Computed values

1. monoclinic MgZnH3F (space group Cm): r²SCANh (remark: doubtful: it includes the strain energy of another functional's geometry) MgZnF4–MgZnH4 mixing energy (P-421m endmembers as reference) 22.65 meV atom⁻¹
2. monoclinic Mg2Zn2H5F3 (space group Cm): GGA-PBEsol (remark: doubtful: it includes the strain energy of another functional's geometry) MgZnF4–MgZnH4 mixing energy (P-421m endmembers as reference) 3.959 meV atom⁻¹